Computed values

Q: What does DFT (r2SCAN) give for TiCoPd2 (P4/mmm)?
A: The mean Bader charge (Ti) is 1.51 e, the mean Bader charge (Co) is -0.05 e and the mean Bader charge (Pd) is -0.73 e.